{"compound": "wurtzite AlSb", "system": "(0001) plane strained biaxially by -2.25%", "method": "PET-MAD-S 1.6 (machine-learned potential)", "average κ_L at 300 K [W m⁻¹ K⁻¹]": 38.63, "lattice thermal conductivity perpendicular to the c axis at 300 K [W m⁻¹ K⁻¹]": 37.14, "lattice contribution to the c-axis thermal conductivity at 300 K [W m⁻¹ K⁻¹]": 41.61, "average κ_L at 300 K (isotopically pure) [W m⁻¹ K⁻¹]": 39.47, "measured": "AlSb (F-43m): thermal conductivity 60 W/(m K) (298 K, undoped); unstrained AlSb (F-43m): thermal conductivity 0.57 W/(cm K) (300 K, lattice part); unstrained AlSb (sphalerite, F-43m): thermal conductivity 60 W/(m K) (300 K)"}
{"compound": "Sc₃In₂P₄N", "space_group": "Cm", "method": "PBEsol", "density of electronic states g(E) within roughly 0.4 eV on either side of the Fermi level [states/eV per atom]": 0.226}
{"compound": "InTa₃", "space_group": "P4/mmm", "system": "uniaxial [001] strain of +2.4%", "method": "HSE06", "density of electronic states g(E) within roughly 0.2 eV on either side of the Fermi level [states/eV per atom]": 0.389, "average Fermi velocity [10⁵ m/s]": 5.030}
{"compound": "CuMoO4-III", "space_group": "P-1", "system": "-4.5% biaxial strain in the (010) plane, other dimensions held", "method": "LDA", "remark": "not the ground state", "density of electronic states g(E) within roughly 0.4 eV on either side of the Fermi level [states/eV per atom]": 0.374, "largest atomic spin magnetic moment [μB]": 0.000, "near-E_F spin polarization [%]": -32.95}